Calculated properties

Compound  Space group  System  Theory  Remark  Result  experiment
YScO3  Pnma  +1.5% uniaxial strain along [100], other dimensions held  SevenNet-0+D3(BJ) (machine-learned potential)  -  energy relative to the unstrained cell 2.741 meV/atom; uniaxial stress, positive in tension 4.712 GPa  -
InNi2Al  P4/mmm  -  RPA@r²SCAN  -  formation energy -0.38 eV/atom  -
monoclinic lanthanum copper oxide La4CuO7  C2/m  uniaxially strained by +0.8% along [100]  MACE-MPA-0 (machine-learned potential)  -  energy relative to the unstrained cell 0.369 meV/atom; uniaxial stress, positive in tension 0.953 GPa  -
tetragonal ordered LiBr0.5I0.5  P4/mmm  -  PBEsol+D3  -  elastic constant C33 64.78 GPa; elastic constant C44 18.47 GPa; Poisson's ratio (Hill average) 0.218; longitudinal speed of sound in a polycrystal 3.735 km/s; transverse speed of sound in a polycrystal 2.242 km/s; elastic Debye temperature 262.5 K  -
1T-HfS2  -  uniaxially strained by +2% along [0001]  CHGNet 0.3.0+D3(BJ) (machine-learned potential)  -  energy relative to the unstrained cell 0.463 meV/atom; uniaxial stress, positive in tension 0.447 GPa  -
monoclinic ordered Hf0.25Zr0.25Ti0.5O2  Pm  -  MS2  doubtful: it includes the strain energy of another functional's geometry  formation energy -3.36 eV/atom  -
orthorhombic Pt-Cu-Ga compound Pt3Cu3Ga2  Pmmm  in the unit cell of Ag3Cu3Ga2  PET-OMat-S (machine-learned potential)  -  shear modulus (Hill average) 29.97 GPa; Young's modulus (Hill average) 82.61 GPa; Poisson's ratio (Hill average) 0.378; longitudinal speed of sound in a polycrystal 3.488 km/s; transverse speed of sound in a polycrystal 1.543 km/s; elastic Debye temperature 209.8 K  -
rhombohedral ordered In0.4Ga0.6As0.4Sb0.6  R3m  (0001) plane strained biaxially by +1.6%  PET-OMAD-S+D3(BJ) (machine-learned potential)  -  energy relative to the unstrained cell 4.528 meV/atom; mean in-plane stress, positive in tension 1.619 GPa  -
C4H8N2O3  P21  at 2 GPa  SCAN  -  mean electron effective mass 2.69 m_e  -
Ga3AlN3P  Pm  -  HSE06  -  calculated band gap 0.83 eV  -
Cd4SSe2Te  P4/mmm  -  SG4  -  volume 22.9 Å³/atom  -
rhombohedral Co-Fe compound CoFe3  R-3m  -  LAK  -  net magnetic moment 2.44 μB/atom  CoFe3 (phase not stated): saturation moment per atom = 2.5 μB (approximate peak value of Fe-Co alloys near this composition)
rhombohedral SnCd4STe4  R-3m  -  r²SCAN  -  density 6.784 g/cm³; mean distance to the nearest neighbour 2.969 Å; lattice constant a 4.251 Å; lattice constant c 52.12 Å; mean distance from the Cd site to its 6 nearest neighbours 2.987 Å  -
rhombohedral PbHg4Se2Te3  R3m  -  r²SCAN  -  volume 35.3 Å³/atom  -
tetragonal uranium cobalt arsenide UCoAs2  P4/nmm  -  HSE06  -  density of states within about 0.2 eV of the Fermi level 0.318 states/eV per atom; spin polarisation near the Fermi level 0.33 %; largest spin moment on one atom 1.569 μB  -
trigonal Zn3Hg3SSe5  P3m1  (0001) plane strained biaxially by +1.2%  HSE06  -  calculated band gap 0.59 eV  -